Calculated properties

Crystal	Symmetry	System	Method	Remark	Result
ordered In$_{0.5}$Al$_{0.5}$Bi	Amm2	-	PBE+D3	-	density of electronic states g(E) within roughly 0.2 eV on either side of the Fermi level 0.387 states/eV per atom; average electron speed at the Fermi level 8.838 10⁵ m/s
Al$_2$NiRh	P4/mmm	-	RPBE	-	density of electronic states g(E) within roughly 0.2 eV on either side of the Fermi level 0.454 states/eV per atom; average electron speed at the Fermi level 4.554 10⁵ m/s
TiSnSe4	-	sheet, +3.2% biaxial strain in its plane	r2SCAN+SOC	doubtful	density of electronic states g(E) within roughly 0.2 eV on either side of the Fermi level 0.200 states/eV per atom
AuSbSn$_8$	C222	-	DFT-PBEsol	-	density of electronic states g(E) within roughly 0.2 eV on either side of the Fermi level 0.486 states/eV per atom
CNb	F-43m	+1.5% uniaxial strain along [111], other dimensions held	DFT-PBEsol	-	density of electronic states g(E) within roughly 0.2 eV on either side of the Fermi level 0.497 states/eV per atom; average electron speed at the Fermi level 5.366 10⁵ m/s; energy difference ΔE with respect to the unstrained lattice 2.873 meV per atom; longitudinal stress in uniaxial tension (+) or compression (−) 4.685 GPa
RbKRe4As4	C2/m	+1.5% biaxial strain in the (010) plane, other dimensions held	DFT (LDA)	-	density of electronic states g(E) within roughly 0.2 eV on either side of the Fermi level 0.523 states/eV per atom
ordered NiGe$_{0.25}$Si$_{0.75}$	R3	-1.5% biaxial strain in the (10-10) plane	r2SCAN+rVV10	-	density of electronic states g(E) within roughly 0.2 eV on either side of the Fermi level 0.327 states/eV per atom
NSc$_3$Se$_3$	P-62m	+3% uniaxial strain along [11-20], other dimensions held	DFT-PBEsol	-	density of electronic states g(E) within roughly 0.2 eV on either side of the Fermi level 0.053 states/eV per atom; energy difference ΔE with respect to the unstrained lattice 6.349 meV per atom; longitudinal stress in uniaxial tension (+) or compression (−) 3.573 GPa
ordered Hf$_{0.8}$Zr$_{0.2}$N	R-3m	at 5 GPa	DFT-r2SCAN	-	density of electronic states g(E) within roughly 0.2 eV on either side of the Fermi level 0.312 states/eV per atom
BaMgIrO4	I4mm	-	DFT-PBE	-	density of electronic states g(E) within roughly 0.2 eV on either side of the Fermi level 0.468 states/eV per atom; spin polarization near E$_F$ -58.35 %; maximum local spin moment 0.594 μB
AgCuLi	Imma	-	DFT (LDA)	-	density of electronic states g(E) within roughly 0.2 eV on either side of the Fermi level 0.313 states/eV per atom
C$_2$NbSi	P-4m2	-	WC	-	density of electronic states g(E) within roughly 0.2 eV on either side of the Fermi level 0.644 states/eV per atom; average electron speed at the Fermi level 3.411 10⁵ m/s
NbMoCu6	P-6m2	at 2 GPa	DFT-r2SCAN	-	density of electronic states g(E) within roughly 0.2 eV on either side of the Fermi level 0.832 states/eV per atom
BGaSb$_2$	P-6m2	-	rSCAN	doubtful	density of electronic states g(E) within roughly 0.2 eV on either side of the Fermi level 0.115 states/eV per atom
CoPdNi2	C2/m	+2% uniaxial strain along [100]	DFT-PBE	-	density of electronic states g(E) within roughly 0.2 eV on either side of the Fermi level 1.268 states/eV per atom; average electron speed at the Fermi level 2.540 10⁵ m/s; spin polarization near E$_F$ -76.18 %; maximum local spin moment 1.845 μB; energy difference ΔE with respect to the unstrained lattice 3.501 meV per atom; longitudinal stress in uniaxial tension (+) or compression (−) 4.798 GPa
Ag$_2$AuSn	Pmm2	-1.6% biaxial strain in the (010) plane	SCAN	-	density of electronic states g(E) within roughly 0.2 eV on either side of the Fermi level 0.272 states/eV per atom
ordered Sb$_{0.5}$P$_{1.5}$Ga	Imm2	-	DFT-PBEsol	-	density of electronic states g(E) within roughly 0.2 eV on either side of the Fermi level 0.157 states/eV per atom
PdSi$_4$TiZr$_2$	Pm	-1.2% biaxial strain in the (010) plane	SCAN	-	density of electronic states g(E) within roughly 0.2 eV on either side of the Fermi level 0.448 states/eV per atom
ordered Mg$_{0.5}$Zn$_{0.5}$	Pm-3m	-	AM05	-	density of electronic states g(E) within roughly 0.2 eV on either side of the Fermi level 0.318 states/eV per atom; average electron speed at the Fermi level 12.88 10⁵ m/s
LiNiO2	P4/mmm	-0.75% biaxial strain in the (110) plane	DFT-PBEsol	-	density of electronic states g(E) within roughly 0.2 eV on either side of the Fermi level 0.685 states/eV per atom; average electron speed at the Fermi level 3.549 10⁵ m/s; maximum local spin moment 0.000 μB; energy difference ΔE with respect to the unstrained lattice 1.295 meV per atom; average in-plane stress (tensile positive) -3.223 GPa
Ni2AgCuAl2	Amm2	+2.4% biaxial strain in the (001) plane	DFT-PBEsol	-	density of electronic states g(E) within roughly 0.2 eV on either side of the Fermi level 0.399 states/eV per atom; energy difference ΔE with respect to the unstrained lattice 14.23 meV per atom; average in-plane stress (tensile positive) 6.055 GPa
NbSi$_6$Ta$_2$	C2/m	-	DFT-PBE	-	density of electronic states g(E) within roughly 0.2 eV on either side of the Fermi level 0.293 states/eV per atom
NbMoCo6	P-6m2	-	LAK	doubtful	density of electronic states g(E) within roughly 0.2 eV on either side of the Fermi level 0.666 states/eV per atom; spin polarization near E$_F$ -14.40 %; maximum local spin moment 1.070 μB
BaCuP	P6$_3$/mmc	-	DFT-r2SCAN	-	density of electronic states g(E) within roughly 0.2 eV on either side of the Fermi level 0.092 states/eV per atom